monoclinic ZrO$_2$ (P2$_1$/c, monoclinic), H at an interstitial site adjacent to a Si-for-Zr substitution, 0 charge state, S = 1/2, symmetry close to C1 / DD-PBE0 on HSE06 geometries (remark: this charge is never the stable one) / total spin-up minus spin-down population of the H atoms 0.23 electrons / total spin-up minus spin-down population of the O atoms 0.35 electrons / total spin-up minus spin-down population of the Si atoms 0.39 electrons / total spin-up minus spin-down population of the Zr atoms 0.03 electrons
zincblende InP, H at an interstitial site adjacent to a N-for-P substitution, 0 charge state, S = 1/2, near-C3v symmetry / r2SCAN on HSE06 geometries / total spin-up minus spin-down population of the H atoms 0.20 electrons / total spin-up minus spin-down population of the In atoms 0.39 electrons / total spin-up minus spin-down population of the N atoms 0.07 electrons / total spin-up minus spin-down population of the P atoms 0.34 electrons
monoclinic HfO2 (P21/c), Nb on Hf's site next to interstitial H, charge -1, spin 1/2, about C1 symmetry / HSE06 / total spin-up minus spin-down population of the H atoms -0.01 electrons / total spin-up minus spin-down population of the Hf atoms 0.03 electrons / total spin-up minus spin-down population of the Nb atoms 0.79 electrons / total spin-up minus spin-down population of the O atoms 0.18 electrons